Computed values

LAK on r2SCAN geometries run on non-crystalline In-Zn oxide of metal composition In:Zn = 1:3, In atom (bonded to 5 O; to 6 O without the defect; 2.12 Å from the defect) at an O vacancy with one H 2.5 Å away (charge -1; as H on metal; the missing O was bonded to 1 In and 3 Zn; the metals nearest to the vacant site are Zn at 1.5 Å, Zn at 1.7 Å, In at 2.1 Å, Zn at 2.1 Å and Zn at 3.1 Å) (remark: such values missed their lab check, which had only other elements; a learned potential made the glass; it may ionize in a larger cell; metals trap two of the electrons, and in HSE06 such forms are almost never as stable as charge +1) finished: C_Q(¹¹⁵In) = -109 MHz
LAK on r2SCAN geometries run on non-crystalline In-Ga oxide of metal composition In:Ga = 3:1, In atom (bonded to 5 O; 3.38 Å from the defect) at an O vacancy holding two H (charge 0; as two H on metals; the missing O was bonded to 4 In; nearest metals In at 2.2 Å, In at 2.2 Å, In at 2.2 Å, In at 2.4 Å and In at 3.7 Å) (remark: such values missed their lab check, which had only other elements; a learned potential made the glass) finished: C_Q(¹¹⁵In) = 206 MHz